According to PET-MAD-S 1.6 (machine-learned potential), Ca2FeCo3Si2P2 (space group C2, #5) (+1.2% (001) biaxial strain) has an energy relative to the unstrained structure of 3.109 meV atom⁻¹ and an average in-plane stress (tensile positive) of 2.857 GPa.
According to PBEsol, InB3N4 (space group P-43m) (+2% biaxial strain in the (111) plane) has an energy relative to the unstrained structure of 10.22 meV atom⁻¹ and an average in-plane stress (tensile positive) of 10.43 GPa.
At the mBEEF level, rutile SnO2 (space group P42/mnm) (-3% uniaxial strain along [110]) shows an energy relative to the unstrained structure of 15.93 meV atom⁻¹ and an axial stress under uniaxial loading (tensile positive) of -13.28 GPa.
According to r2SCAN, In3AlNP3 (space group Cm, #8) (applied [001]–[010] shear of +3.6%) has an energy relative to the unstrained structure of 3.514 meV atom⁻¹ and a shear stress of 1.473 GPa.